Formula & Space group & Theory & Result \\
\hline
monoclinic Br6 Pb4 Se1 & Cm & the study of doping limits (r²SCAN+rVV10, against HSE06's band edges) & n-type doping limit below the conduction-band bottom 0.94 eV; p-type doping limit above the valence-band top 1.49 eV \\
tetragonal Ag1 Cu1 Ge1 Hg1 Te4 & I$\bar{4}$ & the study of doping limits (r²SCAN, against HSE06's band edges) & n-type doping limit below the conduction-band bottom -0.168 eV; p-type doping limit above the valence-band top 0.06 eV \\
stannite-type copper zinc silicon selenide & - & the study of doping limits (r²SCAN+rVV10, against HSE06's band edges) & n-type doping limit below the conduction-band bottom 0.98 eV; p-type doping limit above the valence-band top 0.07 eV \\
monoclinic O6 Pb1 Ti2 & C2/m & the study of doping limits (r²SCAN, against HSE06's band edges) & n-type doping limit below the conduction-band bottom -0.50 eV; p-type doping limit above the valence-band top 1.31 eV \\
cubic indium oxide & - & the study of doping limits (r²SCAN, against HSE06's band edges) & n-type doping limit below the conduction-band bottom -2.18 eV; p-type doping limit above the valence-band top 0.94 eV; lower doping limit -2.18 eV \\
orthorhombic ordered Ba$_{0.5}$Ca$_{0.5}$Al$_2$O$_4$ & Imm2 & the study of doping limits (r²SCAN, against HSE06's band edges) & n-type doping limit below the conduction-band bottom -0.02 eV \\
monoclinic Br2 F2 Ge1 & C2/c & the study of doping limits (r²SCAN+rVV10, against HSE06's band edges) & n-type doping limit below the conduction-band bottom 0.53 eV; p-type doping limit above the valence-band top 0.30 eV \\
hexagonal scandium oxysulfide & P6$_3$/mmc & the study of doping limits (r²SCAN, against HSE06's band edges) & n-type doping limit below the conduction-band bottom -0.51 eV; p-type doping limit above the valence-band top 0.03 eV \\
Ba2HfO4 & I4/mmm & the study of doping limits (r²SCAN, against HSE06's band edges) & n-type doping limit below the conduction-band bottom -0.25 eV; p-type doping limit above the valence-band top 0.74 eV \\
rhombohedral Sb1 Sc1 Se3 & R3m & the study of doping limits (r²SCAN+rVV10, against HSE06's band edges) & n-type doping limit below the conduction-band bottom 0.88 eV; p-type doping limit above the valence-band top -0.52 eV \\
monoclinic ordered AgAlTe$_{1.5}$S$_{0.5}$ & C2 & the study of doping limits (r²SCAN+rVV10, against HSE06's band edges) & n-type doping limit below the conduction-band bottom 1.02 eV; p-type doping limit above the valence-band top -0.03 eV \\
chalcopyrite zinc silicon phosphide & - & the study of doping limits (r²SCAN, against HSE06's band edges) & n-type doping limit below the conduction-band bottom -0.07 eV; p-type doping limit above the valence-band top -0.08 eV; lower doping limit -0.08 eV \\
alpha-strontium phosphate & R$\bar{3}$m & the study of doping limits (r²SCAN+rVV10, against HSE06's band edges) & n-type doping limit below the conduction-band bottom 2.10 eV; p-type doping limit above the valence-band top 0.84 eV \\
rhombohedral Al4 As4 Cd1 S1 & R3m & the study of doping limits (r²SCAN, against HSE06's band edges) & n-type doping limit below the conduction-band bottom 0.56 eV; p-type doping limit above the valence-band top 0.46 eV; higher doping limit 0.56 eV \\
monoclinic Bi1 Cu1 O2 & P2$_1$/m & the study of doping limits (r²SCAN+rVV10, against HSE06's band edges) & n-type doping limit below the conduction-band bottom 0.13 eV; p-type doping limit above the valence-band top -0.06 eV \\
spinel tin nitride & - & the study of doping limits (r²SCAN, against HSE06's band edges) & n-type doping limit below the conduction-band bottom -1.92 eV; p-type doping limit above the valence-band top 0.59 eV \\